First-principles data

## RbK2Te3 [Cmcm]
r2SCAN+rVV10 results
zz component of the Rb electric-field-gradient tensor in its principal axis system: 1.61 ×10²¹ V/m²
Rb quadrupolar asymmetry parameter η_Q: 0.53
size of the Rb NMR quadrupolar coupling C_Q: 5.19 MHz
position of the highest-frequency peak in the rubidium NQR spectrum: 2.71 MHz
zz component of the K electric-field-gradient tensor in its principal axis system: 1.26 ×10²¹ V/m²
K quadrupolar asymmetry parameter η_Q: 0.91

## intermetallic Nb2Ni2Zn [P4/mbm]
r²SCAN results
absorption cross section per particle volume (C_abs/V) for a small sphere immersed in water, 400 to 700 nm: 10 μm²/μm³
absorption cross section per particle volume (C_abs/V) for a small sphere immersed in water, 700 to 1350 nm: 3.8 μm²/μm³